formula & space group & case & method & result \\
\hline
Lu2CCl2 & R-3m & - & optB86b-vdW & V/N 20.1 Å3/atom \\
PtPb & P6/mmm & - & GGA-PBE & theoretical density 13.75 g/cm^3; cohesive energy 4.29 eV atom⁻¹; total DOS at the Fermi energy 0.75 per eV per atom \\
Cd3Ti2 & P-3m1 & face: (0 0 1) & r2SCAN+rVV10, with faces that a learned potential relaxed and DFT didn't & 5 nm particle formation energy from slabs optimized with a machine learning potential rather than DFT 0.194 eV atom⁻¹ \\
BN: monolayer hexagonal BN with 1 Al and 4 C added, and 1 B removed, structure e04f4b & - & - & r²SCAN & energy difference ΔE with respect to the starting configuration -8.41 eV \\
NbPSe & Immm & interstitial H & r²SCAN & binding energy Eb of one inserted H atom -0.95 eV; relaxation volume of one H interstitial 11.5 Å3; Δμ_tot of the cell upon incorporation of a single H atom 0.00 μB \\
ScCuO3 & P63/mmc & - & r²SCAN & V/N 10.7 Å3/atom \\
600 °C-annealed MgTe with a ZnTe content of 17% and nitrogen doping of 10^15.6 cm⁻³ (growth conditions: 700 °C, anion share 0.7, 10^0 bar hydrogen) & - & - & VASP (PBEsol) & log10 hole carrier concentration (cm-3) 15.61; chemical-potential supersaturation -0.211 eV \\
Hf3NbN5 & Cm & - & r²SCAN & V/N 12.2 Å3/atom \\
scheelite-type CaMoO4 & I41/a & - & r2SCAN+rVV10 & hole self-trapping energy 0.40 eV; ε_STH − ε_VBM 1.29 eV \\
PbCa2F8 & C2/m & - & r²SCAN & V/N 14.3 Å3/atom \\
LaB3O6 & Pca21 & - & HSE & calculated Eg^dir 7.36 eV \\
Rh3HoC(100) & Pm-3m & - & RPBE & energy of nitrogen adsorption with the revised Perdew–Burke–Ernzerhof (RPBE) functional -0.41 eV \\